Simulation summary

| compound | case | functional | remark | result |
|---|---|---|---|---|
| alpha-cristobalite SiO₂ (101) surface, single silanol coverage 4.9 /nm² | reaction O-Ta(NMe2)4* + NH3 → O-Ta(NH2)(NMe2)3* + HNMe2 (co-reactant's ligand exchange; following O-H* + Ta(NMe2)5 → O-Ta(NMe2)4* + HNMe2; the grafted Ta is bonded to one O of the surface), periodic surface cell, 1.63 nm² | r²SCAN+rVV10 | - | Ta-N bond length of the newly formed bond in the product 2.10 Å; H-O bond length of the newly formed bond in the product 0.99 Å |
| In-Ga-Zn oxide (amorphous, 5:1:6 metal atomic ratio) | In atom (neighbours O at 2.11, 2.16, 2.17 and 2.21 Å; H at 1.77 Å; nearest metal Zn at 2.98 Å; 1.77 Å from the defect) at an O vacancy holding two H (charge 0; as two H on metals; the missing O was bonded to 1 In and 2 Zn; nearest metals Zn at 1.9 Å, In at 2.1 Å, Zn at 2.1 Å, Zn at 2.8 Å and Zn at 3.0 Å) | r²SCAN ΔSCF | not checked against measurements; a learned potential made the glass; includes a lasting rearrangement of the glass | In 3d BE shift vs. mean In BE of the defect-free film -0.03 eV |
| hydroxylated monoclinic HfO2(001), with 7.6 bridging OH per nm², then modified (OH replaced by Br: 0.9 per nm²) | recoil ejection of Br from the surface, 1.06 nm² slab at 0 K, outermost Br launched along the outward normal, 1 bond to substrate Hf | HSE06 on r²SCAN geometries | not checked against measurements | energy to remove a neutral Br atom to infinity without relaxation 5.05 eV |
| GaS(1L)/Ga₂Te₃(1L) stack (polar Ga₂Te₃, α-In₂Se₃ prototype) | 2×2 GaS on the tetrahedral side of a √3×√3 polar layer strained to match, 30° twist, P toward GaS | rev-vdW-DF2 | not checked against measurements | CBM offset ΔE_CBM of GaS referenced to the polar layer 0.481 eV; conduction band edge Ec of GaS with respect to the vacuum level beneath the polar layer -4.659 eV |